Calculated properties

| crystal | space group | case | theory | remark | result |
|---|---|---|---|---|---|
| CdIn2O4 | I41/amd | Na substituting for Cd, 1 in 4 | OFR2 | - | net spin moment of the cell 1 μB; largest spin moment on one atom 0.113 μB |
| Ti2TaMo3 | - | (110) film, about 9 Å thick | PBEsol | - | density of states within about 0.2 eV of the Fermi level 1.015 states/eV per atom |
| Y3NiGa3Sn2 | P-62m | (10-10) surface, 6.2 Å film | HSE03 | doubtful: it includes the strain energy of another functional's geometry | surface energy 0.89 J/m2 |
| InAlS2 (110) surface | C2/m | 15.2 Å thick film | LDA | - | ionization potential 4.90 eV |
| HfZrAg2 | P4mm | - | r2SCAN | - | density of states within about 0.4 eV of the Fermi level 0.501 states/eV per atom |
| BeHg3S4 | I-42m | Cd_Hg center (site 1 of 2), on 1 of 24 sublattice sites | r2SCAN | - | substitution energy -1.17 eV |
| HfZrNi2GaSb | Fdd2 | - | r2SCAN | doubtful | electron effective mass 0.60 m_e |
| Mg2GaBiN4 | Pmc2_1 | - | HSE06 | - | calculated band gap 1.06 eV |
| ScNi2Ge2 | I4/mmm | - | r2SCAN | - | density of states within about 0.2 eV of the Fermi level 0.706 states/eV per atom |
| Ti3Mo3Ge2Si | P-62m | - | r2SCAN | - | volume 15.4 Å³/atom |
| Pd4NiAlP | P4/mmm | Cu_Pd center, on 1 of 16 sublattice sites | r2SCAN | - | substitution energy 0.79 eV |
| NiSiSe | Pca2_1 | - | HISS | - | electron effective mass 0.59 m_e |